Simulation summary

According to revTPSS, RuAl3 [P-3m1] has a cell volume per atom of 15.0 Å^3/atom.

According to vdW-DF-C09, L12 NiAu3 [Pm-3m] has a cell volume per atom of 15.5 Å^3/atom.

At the PBEsol level, YPd2ZnGa2 [P-3m1] shows a cell volume per atom of 17.1 Å^3/atom.

According to PET-OMat-S (machine-learned potential), intermetallic Pd2In3 [#164] (-2% uniaxial strain parallel to [11-20]) has a cell volume per atom of 20.7 Å^3/atom.